Computed values

[r2SCAN] rhombohedral B₂CTiV (R3̄m): G = 239 GPa, tensile modulus = 560 GPa
[r2SCAN] monoclinic BaGe₂Sr₃ (P2₁/m): G = 17 GPa, tensile modulus = 44 GPa
[r2SCAN+U] rhombohedral MoO₃ (R3c): G = 28 GPa, tensile modulus = 67 GPa
[r2SCAN] HfCo2Si2 (I4/mmm): G = 123 GPa, tensile modulus = 308 GPa
[r2SCAN] rhombohedral Ca₃O₁₂SrZr₄ (R3): G = 78 GPa, tensile modulus = 201 GPa
[r2SCAN] PdBi3 (Ccce): G = 12 GPa, tensile modulus = 35 GPa
[r2SCAN] Ge39TcTe8Se32 (P1): G = 17 GPa, tensile modulus = 39 GPa
[r2SCAN+U] monoclinic Co₇F₁₆Pb (C2): G = 25 GPa, tensile modulus = 69 GPa